{"compound": "ZnInAlTe₂Se₂", "space_group": "P1, no. 1", "method": "r2SCAN+rVV10", "5s orbital population per Te atom (occupied states)": 1.7, "mean energy of the filled tellurium 5s states measured from the valence band edge [eV]": -10.80, "5p orbital population per Te atom (occupied states)": 4.5, "mean energy of the filled tellurium 5p states measured from the valence band edge [eV]": -2.20, "4p orbital population per Se atom (occupied states)": 4.7, "mean energy of the filled selenium 4p states measured from the valence band edge [eV]": -2.77}
{"compound": "RbKPdSe₂", "space_group": "Imm2, no. 44", "method": "r2SCAN+rVV10", "electric field gradient (EFG) Vzz at rubidium nuclei [×10²¹ V/m²]": 4.35, "η of the EFG at Rb": 0.34, "modulus of the rubidium nuclear quadrupole coupling e²Qq/h [MHz]": 14.1, "highest pure quadrupole resonance frequency of rubidium [MHz]": 7.16, "electric field gradient (EFG) Vzz at potassium nuclei [×10²¹ V/m²]": 1.46, "η of the EFG at K": 0.55}